First-principles data

With detailed balance with unit sticking on RPBE//rev-vdW-DF2, we obtain for PF₃ adsorbed on the Rh (100) facet (remark: the same calculation in rev-vdW-DF2 missed its lab check on binding energies) a log10 of the rate constant for desorption in s⁻¹ at 200 °C of 3.9, a log10 of the rate constant for desorption in s⁻¹ at 300 °C of 6.1 and a log10 of the rate constant for desorption in s⁻¹ at 400 °C of 7.5.

With rev-vdW-DF2, we obtain for AlH(CH3) adsorbed on Al/Ir-terminated IrAl(110) precovered with 2.9 CH2CHCH2 per nm² (1.02 nm² cell) (remark: this method missed its lab check on clean surfaces; a bond is so stretched that an adsorbate may be little more than its pieces) a formation energy relative to Al(s) and CH₄(g) of -1.61 eV and a ΔE_ads relative to the clean surface (positive = weaker adsorption) of 0.21 eV.

With HSE06-D3(BJ)//r2SCAN+rVV10, we obtain for the etch step (*Ge)2(*SiH)Ge• + SF4(g) → (*Ge)2(*SiH)GeF + SF3(g) (the dangling bond taking F from SF4) on Si0.5Ge0.5(100)-(2×1), with one H on each dimer atom (1.22 nm² cell) (remark: a structure isn't fully relaxed; its k-points omit Γ, so the gap may be too wide; one random arrangement of the alloy) a computed electronic gap of the thin product slab (surface states included, no gas-phase products present) of 2.04 eV, a highest occupied eigenvalue of the reacted slab, referenced to the vacuum level, with no gas-phase products present of -5.59 eV and a lowest unoccupied energy level of the slab relative to vacuum after the reaction step and removal of any gaseous product of -3.55 eV.

Calculations on CH₄ adsorbed on a bare InAs(110) slab (undissociated, 0.64 molecules/nm²) with rev-vdW-DF2//r2SCAN+rVV10 (remark: the same calculation in r2SCAN+rVV10 missed its lab check) yield an adsorption energy E_ads (negative = exothermic) of -0.15 eV.

With rev-vdW-DF2, we obtain for the reaction Ti(CH3)Cl3* → TiCl3* + CH3* on Al-terminated γ-TiAl(110) precovered with 8.8 H per nm² (A = 1.37 nm²) a Ti–C distance in the transition state, breaking bond of 3.63 angstrom, an abs(ν_imag) at the TS, rigid slab of 68 cm^-1, a net QTAIM charge on the adsorbate in the transition state of -1.87 e and a ZPE(TS) − ZPE(reactant state) of -0.05 eV.

Calculations on a V atom (in Cl2OV; bonded to O and 2 Cl, and to 2 O of the surface) of the adsorbed product of the step O-H* + VOCl3 → O-VOCl2* + HCl on hydroxylated monoclinic HfO₂(1̄11) surface (2.3 terminal OH/nm², 2.3 bridging OH/nm²) (at a coverage of 0.76/nm²) with r2SCAN+rVV10 (remark: the product may have lower forms) yield a r(V-O) of 1.66 angstrom, a shortest V-Cl bond distance of 2.19 angstrom, a d_max(V–Cl) of 2.35 angstrom, a distance from V to the nearest surface O atom of 1.68 angstrom, a length of the longest bond from vanadium to surface oxygen of 1.99 angstrom and a Δz above the uppermost heavy atom of the adsorbate-free surface of 0.6 angstrom.

With r2SCAN on HSE06 geometries, we obtain for a Fe substitutional on Hf (FeHf) in hafnon (HfSiO₄) (charge -2, spin 2, about D2d symmetry, nucleus: Si with 4 O at 1.60 to 1.64 Å, 2.99 Å from the atom with the most spin, mean of 2 alike) (remark: the isotropic part lacks core polarization) an isotropic hyperfine constant a(²⁹Si) of 0.46 MHz and an anisotropic ²⁹Si hyperfine constant b (A∥ = a + 2b) of -0.56 MHz.

With B3LYP-D4/C-PCM, we obtain for the third transition state in the aqueous cleavage of the Ti-O bond of Ti(OH)3-OSi(OH)3 (a cluster model of a silicate of Ti) by HF (3 further explicit waters, etchant at 1 mol/L, a path on which the metal first binds the new group; at this point: Ti-O breaks) a magnitude of the imaginary vibrational frequency of 42 cm^-1.

Calculations on an O atom (bonded to 2 Ga and 1 Zn; 2.58 Å from the defect) at an O vacancy holding two H (charge +2; as one H on metal and a hydroxyl; the missing O was bonded to 2 Ga and 1 Zn; nearest metals Ga at 1.8 Å, Ga at 2.1 Å, Zn at 2.5 Å, Ga at 2.9 Å and Ga at 3.1 Å) in a-GaZnO (Ga:Zn = 5:1) with HSE06 on r2SCAN geometries (remark: such values missed their lab check; a learned potential made the glass) yield a ¹⁷O quadrupolar coupling constant C_Q of 3.29 MHz.

With r2SCAN meta-GGA, we obtain for B replacing Si near the interface of HfO₂ on Si(001) (a-HfO₂, 0.0 Å from interface 1 = upper Si(001) surface in contact with HfO₂) (remark: one site in one model; a metastable level in HSE06; includes a wider rearrangement of the stack; the same calculation in HSE06 missed its lab check) an E(+1/0) − E_V, with E_V of Si of 0.49 eV.

With DD-PBE0 on HSE06 geometries, we obtain for a Cr substitutional on La (CrLa) in A-La₂O₃ (charge 0, spin 3/2, about Cs symmetry, nucleus: O with 1 Cr at 1.93 Å and 3 La at 2.46 to 2.56 Å, 1.93 Å from the atom with the most spin, mean of 2 alike) an isotropic hyperfine interaction with the oxygen-17 nucleus of -1.34 MHz, a ¹⁷O dipolar hyperfine coupling T (A∥ = a_iso + 2T) of 3.36 MHz, a ¹⁷O quadrupolar coupling constant C_Q of -2.53 MHz and an atomic spin population (Voronoi partitioning) of 0.050 electrons.

With r2SCAN ΔSCF on r2SCAN+rVV10 geometries, we obtain for a C atom (bonded to O and Co, and to N of the surface) of intact adsorbed CoCp(CO)2 on clean AlN(101̄0) surface (at a coverage of 1.08/nm²) (remark: its lab check passed, but had no case like this; less sure, as electrons probably drifted into a level that the hole pulls down) a binding energy E_b of the carbon 1s level with respect to the vacuum level of the surface without adsorbates (calibrated to one measured line) of 292.10 eV.